Calculated properties

* Li4SbS4 (#63): r²SCAN field gradient Vzz (Sb) 3.72 ×10²¹ V/m², field gradient's asymmetry (Sb) 0.63, quadrupole coupling size (Sb) 48.9 MHz, highest NQR line (Sb) 13.8 MHz